GGA-PBEsol gives a neutral Ge-site vacancy (V$_{Ge}$) in YbRu$_{2}$Ge$_{2}$ (No. 139) (simulation box of 25 atoms) (remark: doubtful) a density of states N(E) averaged over approximately E$_{F}$ ± 0.4 eV of 3.181 states/eV per atom.